* α-AlF3(01-12), 5c site, reaction Al* + F* + SiBr4(g) → AlBr* + SiFBr3(g) at a top Al atom (originally bonded to 5 F), simulation cell with a 1.92 nm² cross-section parallel to the surface: ωB97M-V//r2SCAN+rVV10 (remark: not checked against measurements; a state may be metastable) reaction energy of ligand uptake 0.46 eV
* fluorinated α-Al2O3(0001), with 15.3 F per nm², reaction Al(NMe2)* + F* + Ga(NMe2)3(g) → Al(NMe2)2* + GaF(NMe2)2(g) at a top Al atom (originally bonded to 3 O and 3 F), 1.37 nm² cell: rev-vdW-DF2//r2SCAN+rVV10 (remark: not checked against measurements; a state may be metastable) reaction energy of ligand uptake 1.58 eV
* amorphous HfO2 with 6.7 F/nm², reaction HfBr3* + F* + SiBr4(g) → HfBr4* + SiFBr3(g) at a top Hf atom (originally bonded to 5 F and 1 O), simulation cell with a 1.19 nm² cross-section parallel to the surface: HSE06-D3(BJ)//r2SCAN+rVV10 (remark: not checked against measurements; a state may be metastable; one patch of a glass that a learned potential made; the surface is metastable, as it has a lower form) reaction energy of ligand uptake -0.44 eV
* HfF4(100), reaction Hf(C2H5)2* + F* + C2H6(g) → Hf(C2H5)3* + HF(g) at a top Hf atom (originally bonded to 6 F), 1.52 nm² cell: ωB97M-V//r2SCAN+rVV10 (remark: not checked against measurements) reaction energy of ligand uptake 3.00 eV